DFT results

With rigid-ion Morse (force field), we obtain for BaAl2ZrO6 in R32 (at 2 GPa) an atomic volume of 10.8 Å3/atom.

With PET-OMat-S (machine-learned potential), we obtain for ClPSnSr in R3m (remark: doubtful: it relaxed to a cell whose proportions differ from the given one's by over 8%; without LO-TO splitting) a highest Γ-point phonon frequency of 273 1/cm.

Calculations on Fe2P-type Pd<sub>2</sub>Si with r2SCAN yield an electronic density of states near the Fermi level (within about 0.2 eV) of 0.194 states/eV per atom.

Calculations on Sc3In2N5 in R-3m (+0.75% biaxial strain in the (0001) plane) with MACE-MPA-0+D3(BJ) (machine-learned potential) yield an atomic volume of 11.9 Å3/atom.

Calculations on Cd<sub>2</sub>SSe in P-4m2 with PBEsol yield an atomic volume of 26.5 Å3/atom.

Calculations on NbAlC2 in P4/mmm with TPSS yield a ΔH<sub>f</sub> of -0.17 eV atom⁻¹.

Calculations on BiHf<sub>2</sub>KO<sub>6</sub> in Pmm2 (-3% strain applied along the [010] axis) with SCAN yield an atomic volume of 13.7 Å3/atom.

With r2SCAN, we obtain for GeSi7C8 in Pm a density of 3.605 g/cc, an average nearest-neighbor distance ⟨d<sub>NN</sub>⟩ of 1.887 Å, a unit-cell edge length a of 5.362 Å, a b-axis length of 3.096 Å, a c of 10.14 Å and a β (conventional cell) of 90.01 °.

With LDA, we obtain for HfO<sub>4</sub>Zr in P-4m2 (-1.5% strain applied along the [001] axis) an atomic volume of 10.6 Å3/atom.

With SevenNet-0 (machine-learned potential), we obtain for InO<sub>3</sub>Sc in R3c an elastic modulus C<sub>44</sub> of 60.54 GPa, a VRH Poisson's ratio of 0.332, a longitudinal sound velocity v<sub>l</sub> (polycrystalline) of 6.608 km s⁻¹, a speed of sound (shear waves, polycrystal) of 3.316 km s⁻¹ and a Debye temperature (elastic) of 475.3 K.

With PBE, we obtain for Al<sub>4</sub>Ir<sub>3</sub> in C2/m (remark: doubtful: the cell's symmetry or starting geometry may have kept it from a lower structure) a density of 9.331 g/cc, an average nearest-neighbor distance ⟨d<sub>NN</sub>⟩ of 2.529 Å, a unit-cell edge length a of 12.04 Å, a b-axis length of 4.124 Å, a c of 5.061 Å and a β (conventional cell) of 104.3 °.

Calculations on MgSe<sub>2</sub>Zn in R-3m (at 0.5 GPa) with PBE yield an atomic volume of 20.0 Å3/atom.